formula, space group, case, theory, remark, substitution energy E_sub [eV]
L12 Co3Ta, -, "Mo_Co, on 1 of 24 sublattice sites", r²SCAN, -, 1.2
ordered W0.5Mo0.5Al5, "P312, No. 149", "Cd_Al (site 1 of 5), on 1 of 30 sublattice sites", GAM, -, 1.7
TiZrCSe, "P63mc, No. 186", "B_C, on 1 of 8 sublattice sites", TM, doubtful: it includes the strain energy of another functional's geometry, 0.6
CuPt6Sb, "P4/mmm, No. 123", "Rh_Pt (next to 4 Cu and 8 Pt), on 1 of 24 sublattice sites", SevenNet-l3i5 (machine-learned potential), -, 0.4
V3B2, P4/mbm, "Te substituting for B, 1 in 12", DFT-LDA, doubtful: it includes the strain energy of another functional's geometry, 6.0
BC8 Si, -, "Ge_Si, on 1 of 64 sublattice sites", DFT-LDA, doubtful: it includes the strain energy of another functional's geometry, 0.2
La2GeMoO8, I-4, "In substituting for Ge, 1 in 5", GGA-PBEsol, -, 2.9
InAl2As3, Cc, "Pb substituting for In, 1 in 8", PET-OMat-S (machine-learned potential), -, 1.1
FeAl6, Cmcm, "Zn substituting for Al (site 2 of 3), 1 in 24", HSE, -, 0.0
La2ScRh4Si3, C222, "Cu substituting for Rh (site 2 of 3), 1 in 12", HSE, doubtful: it includes the strain energy of another functional's geometry, 2.3
Zr2La2GeO9, "C2/m, No. 12", "N_O (site 3 of 7), on 1 of 18 sublattice sites", HSE, -, 5.0
majindeite (Mo3Mg2O8), -, "In_Mg (6-fold site), on 1 of 4 sublattice sites", r2SCAN+rVV10, doubtful: it includes the strain energy of another functional's geometry, 3.1
V2WNbO8, "Cm, No. 8", "F_O (site 4 of 8), on 1 of 24 sublattice sites", DFT-LDA, doubtful: it includes the strain energy of another functional's geometry, 0.9
SiC2N4, "Pn-3m, No. 224", "Mo_Si, on 1 of 8 sublattice sites", vdW-DF-C09, doubtful: it includes the strain energy of another functional's geometry, 3.0
SrWO4, C2/c, "Pb substituting for Sr, 1 in 4", GGA-PBEsol, doubtful: it relaxed to a cell whose proportions differ from the given one's by over 8%, 4.6
Ag9Al2Sn, P4/mmm, "Fe substituting for Al, 1 in 4", GGA-PBEsol, -, 1.8
Sr2Mn2OSe2F2, I4/mmm, "Bi substituting for Se, 1 in 8", r²SCAN, -, 3.2
Zn2AgCa2P3, "P63/mmc, No. 194", "S_P (4-fold site), on 1 of 18 sublattice sites", DFT-LDA, doubtful: it includes the strain energy of another functional's geometry, -0.4
tetragonal IrV, -, "Sb_Ir, on 1 of 16 sublattice sites", PET-OMat-S (machine-learned potential), -, 1.0
NiPt2Fe, "P4/mmm, No. 123", "Ge_Ni, on 1 of 8 sublattice sites", r²SCAN, -, 0.1
Ga4InBP6, "P1, No. 1", "Cd_Ga (site 1 of 4), on 1 of 8 sublattice sites", DFT-LDA, doubtful: it includes the strain energy of another functional's geometry, 1.1
Y8ZnAl2, P-1, "Lu substituting for Y (next to 2 Al, 10 Y and 1 Zn), 1 in 24", HSE, doubtful: it includes the strain energy of another functional's geometry, 0.1
NbWAlC, P-3m1, "Hg substituting for Al, 1 in 8", optB86b-vdW, doubtful: it includes the strain energy of another functional's geometry, 1.1
VBaO3Cl, "Pnma, No. 62", "F_O (2-fold site), on 1 of 24 sublattice sites", r2SCAN+D3(BJ)-ATM, doubtful: it includes the strain energy of another functional's geometry, -0.6